Simulation summary

r2SCAN with semicore states predicts that an O atom (bonded to 1 In and 3 Zn at 1.93 to 2.11 Å) in amorphous 5:1:6 indium-gallium-zinc oxide (defect-free, quenched sample 3) (remark: such values missed their lab check; a learned potential made the glass) has a ¹⁷O C_Q of 0.95 MHz.